According to r²SCAN on HSE06 geometries, Na on C's site in C (Fd-3m) (charge -2, spin 1/2, about C3v symmetry, nucleus: Na with 12 C at 1.86 to 2.57 Å, part of the defect, 1.86 Å from the atom with the most spin) (remark: the isotropic part lacks core polarization) has an isotropic ²³Na hyperfine coupling a of -10.3 MHz and an axial ²³Na hyperfine coupling b (A∥ = a + 2b) of 37.4 MHz.

At the r²SCAN on HSE06 geometries level, a Na substitutional on Mg next to H in an interstitial position in rock salt magnesium oxide (charge -1, spin 1/2, about C3v symmetry, nucleus: Na with 1 H at 1.84 Å and 6 O at 2.18 to 2.30 Å, part of the defect, 1.84 Å from the atom with the most spin) (remark: this charge is never the stable one; the isotropic part lacks core polarization) shows an isotropic ²³Na hyperfine coupling a of 2.69 MHz and an axial ²³Na hyperfine coupling b (A∥ = a + 2b) of 4.30 MHz.